When Ga8As5N3 in I4/mmm is calculated with PET-OMat-S (machine-learned potential), the highest zone-centre vibration of the computed cell is 447.5 cm⁻¹.
When ZnHg2Se2Te in P1 is calculated with MACE-MPA-0 (machine-learned potential), the highest zone-centre vibration of the computed cell is 186.4 cm⁻¹ and the energy of mixing from Hg3Se2Te and Zn3Se2Te in the P31m structure is 8.652 meV/atom.
We ran DFT-r2SCAN on Ca5Ir3S6O6 in P-62m and found that its highest zone-centre vibration of the computed cell is 539.4 cm⁻¹, its largest spin moment on one atom is 0.562 μB and its energy of mixing from Ca5Ir3O12 and Ca5Ir3S12 in the P-62m structure is 278.7 meV/atom.
When Ti4H3F5 in P-43m is calculated with SevenNet-0 (machine-learned potential), the highest zone-centre vibration of the computed cell is 1282 cm⁻¹.